{"compound": "MgZrF6", "space_group": "Fm-3m", "system": "Lu substituting for Zr, 1 in 4", "method": "r²SCAN+rVV10", "calculated widest gap near the Fermi level [eV]": 7.372, "calculated gap between filled and empty levels [eV]": 0.000}
{"compound": "cesium niobium chloride (CsNbCl₆)", "space_group": "R-3m, rhombohedral", "system": "Hf on the Nb site (Hf_Nb), 1 in 4", "method": "PBEsol", "net spin moment of the cell [μB]": 0.998, "largest spin moment on one atom [μB]": 0.100}
{"compound": "Sc3Zr", "space_group": "P-6m2", "system": "Hf substituting for Zr, 1 in 9", "method": "r²SCAN+SOC", "remark": "doubtful: it includes the strain energy of another functional's geometry", "substitution energy [eV]": 0.02}
{"compound": "SrMg2Pt", "space_group": "R3m", "system": "In substituting for Mg (site 2 of 2), 25% In", "method": "r²SCAN", "lattice constant a [Å]": 4.674, "lattice constant c [Å]": 16.83, "mean distance from the doped site to its 6 nearest neighbours [Å]": 2.820, "change in volume per atom [%]": 0.759}